Calculated properties

compound & space group & case & expt. & theory & remark & magnetic moment [μB per atom] \\
\hline
C1b MnAuSb & - & - & - & GGA-PBE & not the ground state & 1.54 \\
cubic Co$_{22}$TlC$_{6}$ & No. 225 & - & - & GGA-PBE & - & 0.88 \\
orthorhombic Ti$_{2}$Mn$_{3}$O$_{8}$ & No. 64 & - & - & r²SCAN & - & 0.24 \\
L12 PtNi$_{3}$ & - & under 4 GPa pressure & PtNi3 (Cu3Au type, Pm-3m) at ambient pressure: saturation moment per atom 0.415 μB (0 K, ordered state) & TPSS & - & 0.62 \\
trigonal HfV$_{4}$S$_{5}$Se$_{5}$ & No. 156 & under 1 GPa pressure & - & optB86b-vdW & - & 0.20 \\
Co3Ni4Cu3 & P3m1 & - & - & AM05 & - & 0.68 \\
barium monoferrite (BaFe$_{2}$S$_{4}$) & - & uniaxial strain ∥ [100]: +1% & - & GGA-PBE & - & 0.00 \\
tetragonal La$_{2}$RuAlO$_{6}$ & No. 87 & uniaxial strain ∥ [001]: +2.4% & - & AM05 & - & 0.10 \\
orthorhombic MgPtMnO$_{4}$ & No. 74 & ferromagnetic & - & r²SCAN & - & 0.43 \\
orthorhombic FeCoB$_{2}$ & No. 31 & uniaxial strain ∥ [010]: +3% & - & GGA-PBEsol & - & 0.29 \\
tetragonal CdMnTe$_{2}$ & No. 123 & - & - & GGA-PBEsol & not the ground state & 1.19 \\
tetragonal Cr$_{3}$Fe$_{3}$Ga$_{2}$C$_{2}$ & No. 115 & - & - & GGA-PBE & - & 0.74 \\